Computed values

crystal & symmetry & system & functional & result \\
\hline
NiPS3 & C2/m & +2% biaxial strain in the (001) plane & PET-OMat-S+D3(BJ) (machine-learned potential) & average volume per atom 18.4 Å³/atom \\
CuBiTe₂ & R3m, no. 160 & under an applied pressure of 2 GPa & PBE & lattice parameter along the a axis 4.369 Å; c 23.05 Å; crystallographic density D_x 6.898 g/cc; mean distance to the closest neighbouring atom 2.700 Å; shortest bond length from Cu to its first coordination sphere 2.530 Å; longest Cu–neighbour distance in the first coordination sphere 2.695 Å \\